DFT results

Within a mean-field microkinetic model on optB88-vdW//rev-vdW-DF2 (worse than guessing on published processes), thermal ALD of NiSi$_2$ on Si-terminated NiSi$_2$(111) using Ni(CH$_2$CHCH$_2$)$_2$ and then SiH$_3$N(CH$_3$)$_2$ (doses: 10 Pa for 2 s then 100 Pa for 10 s, with 5 s purges) (remark: this model missed its lab check; growth from the precursor alone may be false; the model has no sink for the precursor's carbon, so any that stays limits growth; saturation is unsure, as dense layers rebuild the surface; unlimited, CVD-like growth from an endless supply of gas, with solid C favoured) is found to have a net growth per cycle (GPC) of Ni at 400 °C of 62 atoms/nm² and a net growth per cycle (GPC) of Si at 400 °C of 120 atoms/nm².

Within a mean-field microkinetic model on rev-vdW-DF2 (worse than guessing on published processes), thermal ALD of Ni2Si on Ni-terminated δ-Ni2Si(100) (axes b < a < c) from Ni(EtCp)2, then Si2Cl6, then H2 (doses: 10 Pa for 2 s then 100 Pa for 10 s then 100 Pa for 10 s, with 5 s purges) (remark: this model missed its lab check; growth from the precursor alone may be false; the model has no sink for the precursor's carbon, so any that stays limits growth; self-limited growth) is found to have a net growth per cycle (GPC) of Ni at 100 °C of 0.17 atoms/nm² and a net growth per cycle (GPC) of Si at 100 °C of 0.085 atoms/nm².